Computed values

With r2SCAN, we obtain for triclinic Bi₃In₅S₁₂(100) surface (P1̄) a γ_surf of 0.28 J/m^2.
With r2SCAN, we obtain for monoclinic Mg₃Cu₄Al₂(100) surface (C2/m) a γ_surf of 1.43 J/m^2.
Calculations on monoclinic Ga₃AlN₄(013) surface (Pm) with r2SCAN yield a γ_surf of 2.09 J/m^2.
With r2SCAN, we obtain for cubic Cd₃BeTe₄(100) surface (P4̄3m) a γ_surf of 0.40 J/m^2.
Calculations on orthorhombic NaPrPb(101) surface (Pnma) with r2SCAN yield a γ_surf of 0.74 J/m^2.
Calculations on cubic Rb₃BiO₃(111) surface (P2₁3) with r2SCAN (remark: may be polar) yield a γ_surf of 0.37 J/m^2.
With r2SCAN+rVV10, we obtain for rhombohedral Mg₄ZnS₅(112̄0) surface (R3m) a γ_surf of 0.73 J/m^2.
Calculations on cubic Hf₃ZrC₄(100) surface (Pm3̄m) with r2SCAN yield a γ_surf of 1.82 J/m^2.